Calculated properties

Crystal & Space group & Case & Method & Remark & Result \\
\hline
Zr$_2$ZnN & Cmcm & - & PBEsol & - & formation energy -1.15 eV/atom \\
CaRh$_2$GaSi & I4mm & In on the Ga site, 1 of 5 replaced & r²SCAN+D3(BJ) & - & energy of substitution 0.91 eV \\
Co$_5$CuAl$_6$ & Cmmm & neutral Co monovacancy (site 2 of 3), 36-atom supercell & MS1 & - & near-Fermi-level density of states (DOS, window half-width ≈ 0.4 eV) 0.350 states/eV per atom; spin polarisation in the vicinity of the Fermi level 19.77 %; net magnetic moment of the simulation cell (spin only) 7.878 Bohr magnetons; largest atomic spin magnetic moment 0.965 Bohr magnetons \\
La8Ge3AsTe4 & R-3m & Se substituting for Te (site 2 of 2), 1 in 8 & PBEsol & - & energy of substitution -0.59 eV \\
TaMo$_3$Se$_6$Te$_2$ & P-6m2 & - & rVV10 & doubtful: the cell's symmetry or starting geometry may have kept it from a lower structure & near-Fermi-level density of states (DOS, window half-width ≈ 0.4 eV) 0.282 states/eV per atom \\
MoRuNi & P21/m & (010) surface, 4.2 Å film & r²SCAN+rVV10 & doubtful: it includes the strain energy of another functional's geometry & specific surface energy 2.85 J/m² \\
V$_2$O$_5$ & P2$_1$/c & sheet, 2-layer & N12 & - & m$_e$* 1.06 mₑ \\
Na2ZrTeO6 & R-3 & - & MGGAC & - & median of the energy distribution of optical transitions 10.21 eV \\
In$_2$Ga$_2$BAs$_5$(010) surface & Cm & 4.0 Å thick & HSE06 & - & ionization potential (IP) 5.62 eV \\
FrAuSe & Cmcm & - & HSE06 & - & volume per atom 39.9 Å³/atom \\
HfTi$_4$MoN$_6$(100) surface & C2/m & 4.5 Å thick & PBEsol & - & computed energy band gap 0.00 eV \\
BaHOBr & Pnma & - & r²SCAN+rVV10 & - & formation energy -2.32 eV/atom \\